At the DFT (PBEsol) level, RuAl (CsCl structure) Σ3 (111)[1-10] STGB containing Mn substituted for Al (1.62 solute atoms per nm²) (remark: not checked against measurements; the solute's site lies off the boundary plane) shows a most-stable-site segregation energy, bulk RuAl same-site reference, negative when bound of 0.05 eV.